Simulation summary

| formula | system | theory | remark | result |
|---|---|---|---|---|
| reaction Al(CH3)3* → Al(CH3)2* + CH3* on Al-terminated θ-CuAl2(001) precovered with 2.2 hfac per nm² | 1.83 nm² cell, hfac: hexafluoroacetylacetonate | harmonic transition-state theory on r²SCAN+rVV10//rev-vdW-DF2 | the same calculation in rev-vdW-DF2 missed its lab check on clean surfaces' barriers; the layer rearranges into a lower form than its reference; the surface itself rearranges; counts from the reactant's rearranged layer; the search may have missed a lower arrangement of the layer; may be too fast, as any rise to the separated fragments isn't counted | log10 k_fwd (s⁻¹) at 200 °C 5.7; log10 k_fwd (s⁻¹) at 300 °C 6.5; log10 k_fwd (s⁻¹) at 400 °C 7.1 |
| wurtzite Al0.75Sc0.25N with Zn on 8.33% of the cation sites and Zr on 8.33% of the cation sites | stress-free, one quasi-random Al28Sc12Zr4Zn4N48 cell | PBEsol | not checked against measurements | unit-cell edge length a 3.293 Å; c-axis lattice constant 4.993 Å |